DFT results

According to DFT-LDA, the (0001) Pt$_2$Si$_3$ surface (P6$_3$/mmc) (t$_{film}$ = 6.0 Å) (remark: doubtful) has a DOS near E$_F$ (about ±0.2 eV) of 0.365 states/eV per atom.
According to GGA-PBE, Sn$_2$AuPd (P$\bar{3}$m1) has a DOS near E$_F$ (about ±0.2 eV) of 0.367 states/eV per atom and an average Fermi velocity of 9.283 10⁵ m/s.
According to GGA-PBE, the (10$\bar{1}$0) CuAl$_2$ surface (P$\bar{3}$m1) (t$_{film}$ = 7.4 Å) has a DOS near E$_F$ (about ±0.2 eV) of 0.324 states/eV per atom.
At the GGA-PBE level, the (110) AgCo$_2$Ta surface (Fm$\bar{3}$m) (t$_{film}$ = 4.3 Å) (remark: doubtful) shows a DOS near E$_F$ (about ±0.2 eV) of 1.010 states/eV per atom.
At the GGA-PBE level, WC-type WN shows a DOS near E$_F$ (about ±0.2 eV) of 0.503 states/eV per atom and an average Fermi velocity of 7.149 10⁵ m/s.
At the GGA-PBEsol level, the (101) surface of PtCuAl4 (P4/mmm) (13.4 Å film) shows a DOS near E$_F$ (about ±0.2 eV) of 0.398 states/eV per atom.
According to r²SCAN, Ta2NbC3 (Immm) has a DOS near E$_F$ (about ±0.2 eV) of 0.304 states/eV per atom.
According to LDA (VWN), the (10$\bar{1}$0) Co$_2$Pd surface (P$\bar{3}$m1) (t$_{film}$ = 11.4 Å) has a DOS near E$_F$ (about ±0.2 eV) of 1.141 states/eV per atom, a spin polarization P close to the Fermi level of -73.69 % and a maximum local spin moment of 1.938 μB.
According to GGA-PBE, the (100) VNb surface (Cmmm) (t$_{film}$ = 9.6 Å) has a DOS near E$_F$ (about ±0.2 eV) of 1.136 states/eV per atom.
According to GGA-PBEsol, the (010) surface of Ca2Cu (Pnma) (8.3 Å film) has a DOS near E$_F$ (about ±0.2 eV) of 0.802 states/eV per atom.
At the DFT-LDA level, the (001) MnP-type NiSi surface (Pnma) (t$_{film}$ = 8.4 Å) shows a DOS near E$_F$ (about ±0.2 eV) of 0.480 states/eV per atom.
At the r²SCAN level, the (100) PdTiSi$_2$ surface (Pmn2$_1$) (t$_{film}$ = 3.9 Å) shows a DOS near E$_F$ (about ±0.2 eV) of 0.622 states/eV per atom.
At the GGA-PBE level, a slab model of the (010) surface of TiGeSi (ca. 8 Å thick, in the ordered crystal's own setting) shows a DOS near E$_F$ (about ±0.2 eV) of 0.537 states/eV per atom.
At the DFT-LDA level, the (010) NiFeB$_2$ surface (P2$_1$/m) (t$_{film}$ = 4.5 Å) (remark: doubtful) shows a DOS near E$_F$ (about ±0.2 eV) of 0.662 states/eV per atom.
According to GGA-PBEsol, the (10$\bar{1}$0) AlIr$_2$Si$_2$ surface (P$\bar{3}$m1) (t$_{film}$ = 3.6 Å) has a DOS near E$_F$ (about ±0.2 eV) of 0.743 states/eV per atom.
At the DFT-LDA level, a sheet of RhAsI (P3m1) (2 layers) shows a DOS near E$_F$ (about ±0.2 eV) of 0.594 states/eV per atom.
According to AM05, a slab model of the (001) surface of FeCo (approximately 8 Å thick, {110} in cubic notation, with ruthenium replacing the outermost iron) has a DOS near E$_F$ (about ±0.2 eV) of 1.729 states/eV per atom, a spin polarization P close to the Fermi level of -33.60 % and a maximum local spin moment of 1.645 μB.
At the GGA-PBEsol level, the (110) B2 MnNi surface (t$_{film}$ = 8.3 Å) shows a DOS near E$_F$ (about ±0.2 eV) of 0.628 states/eV per atom, a spin polarization P close to the Fermi level of -28.41 % and a maximum local spin moment of 3.635 μB.
According to DFT-LDA, the (110) IrO$_2$ surface (P4$_2$/mnm) (t$_{film}$ = 16.0 Å) has a DOS near E$_F$ (about ±0.2 eV) of 0.627 states/eV per atom.
According to GGA-PBE, the (100) FeCl$_2$ surface (P4$_2$/mnm) (t$_{film}$ = 8.9 Å) (remark: not the ground state; doubtful) has a DOS near E$_F$ (about ±0.2 eV) of 0.917 states/eV per atom.
At the GGA-PBEsol level, the (11$\bar{2}$0) Ni$_2$LaSi surface (R$\bar{3}$m) (t$_{film}$ = 4.0 Å) shows a DOS near E$_F$ (about ±0.2 eV) of 0.955 states/eV per atom.
According to GGA-PBEsol, the (110) LaB$_6$ surface (Pm$\bar{3}$m) (t$_{film}$ = 11.7 Å) has a DOS near E$_F$ (about ±0.2 eV) of 0.210 states/eV per atom.
According to GGA-PBE, the (100) TaTiO$_4$ surface (I$\bar{4}$m2) (t$_{film}$ = 5.9 Å) has a DOS near E$_F$ (about ±0.2 eV) of 0.408 states/eV per atom, a spin polarization P close to the Fermi level of 34.17 % and a maximum local spin moment of 0.134 μB.
According to GGA-PBE, the (10$\bar{1}$0) NbMoAs$_2$ surface (P$\bar{3}$m1) (t$_{film}$ = 5.8 Å) has a DOS near E$_F$ (about ±0.2 eV) of 0.951 states/eV per atom.